Computed values

Crystal  Symmetry  System  Theory  Average DOS within approximately ±0.2 eV of the Fermi level [states/eV per atom]  DOS spin polarization near EF [%]  Maximum site-projected spin moment [μB]
Fe5C2  C2/c  (001) surface, 7.3 Å film  r2SCAN  0.489  -29.21  2.952